First-principles data

Calculations on Y6AgTe3Se2 (C2/m) with r2SCAN+rVV10 yield a formation energy per atom of -1.5 eV/atom.
With r²SCAN, we obtain for Ag2Cr3NbS8 (P2221) a formation energy per atom of -0.9 eV/atom.
Calculations on Sm3BeCrS7 (P63) with r²SCAN yield a formation energy per atom of -1.9 eV/atom.
With r²SCAN, we obtain for ZrRh4Zn3 (R-3m) a formation energy per atom of -0.7 eV/atom.
Calculations on Sr2In4Ga3Al (P-4m2) with r²SCAN yield a formation energy per atom of -0.4 eV/atom.
With r2SCAN+rVV10, we obtain for Na3Tl2TaSe6 (C2/m) a formation energy per atom of -0.9 eV/atom.
With r²SCAN, we obtain for Zn6Al (P4/nbm) a formation energy per atom of 0.1 eV/atom.
With r²SCAN, we obtain for Sr4PtAg (P4/mmm) a formation energy per atom of -0.4 eV/atom.
Calculations on Na2Cr2TiTe6 (C2/m) with r2SCAN+rVV10 yield a formation energy per atom of -0.7 eV/atom.
Calculations on La2Ag4Ga3Al (P-4m2) with r²SCAN yield a formation energy per atom of -0.4 eV/atom.
Calculations on RaSrBiCmO6 (P-1) with r²SCAN yield a formation energy per atom of -2.5 eV/atom.
With r²SCAN, we obtain for Cu2Sb3 (R-3c) a formation energy per atom of 0.1 eV/atom.